First-principles data

A surface Si atom (bonded to 3 Si, and to C of the adsorbate; 0.2 Å below the adsorbate-free surface's top heavy atom) beside reacted GaMe3 (split into C2H6Ga (on Si) and CH3 (on Si)) on bare Si(100), with buckled dimers (p(2×2)) (coverage 0.85 per nm²) was studied in PBEsol ΔSCF on r2SCAN+rVV10 geometries (remark: its lab check passed, but had no case like this; other products may be lower), where its silicon 2p3/2 ionisation energy referred to the adsorbate-free surface's vacuum level after calibration against a single measured line equals 104.44 eV and its binding energy offset of the silicon 2p3/2 photoemission peak from the substrate's own peak equals 0.10 eV.